Simulation summary

1. gas-phase dissociation AlMe2F → AlMe2 + F: B2GP-PLYP-D3(BJ)//ωB97X-D3(BJ) (remark: not checked against measurements) bond dissociation energy at 0 K 6.89 eV
2. the gas-phase dissociation SnCl4(thf) → SnCl3(thf) + Cl, thf: tetrahydrofuran: r2SCAN-D4//ωB97X-D3(BJ) (remark: not checked against measurements) bond dissociation energy at 0 K 3.36 eV
3. InFCl2 → InCl2 + F (gas phase): PBE0-D3(BJ)//ωB97X-D3(BJ) (remark: not checked against measurements) bond dissociation energy at 0 K 4.30 eV
4. gas-phase dissociation Se(SiMe3)2 → Se(SiMe3) + SiMe3: CCSD(T)//ωB97X-D3(BJ) (remark: not checked against measurements) bond dissociation energy at 0 K 3.59 eV
5. gas-phase dissociation Hf(vinyl)(OMe)3 → Hf(vinyl)(OMe)2 + OCH3: ωB97M-V//ωB97X-D3(BJ) (remark: not checked against measurements) bond dissociation energy at 0 K 5.26 eV
6. gas-phase dissociation Y(vinyl)Cl2 → YCl2 + C2H3: ωB97M-V//ωB97X-D3(BJ) (remark: not checked against measurements) bond dissociation energy at 0 K 3.59 eV
7. RuF2Cl → RuF2 + Cl (gas phase): B2GP-PLYP-D3(BJ)//ωB97X-D3(BJ) (remark: not checked against measurements) bond dissociation energy at 0 K 2.38 eV
8. the gas-phase dissociation CHFI → CHI + F: r2SCAN-D4//ωB97X-D3(BJ) (remark: not checked against measurements; a ground state's spin is unsure) bond dissociation energy at 0 K 5.12 eV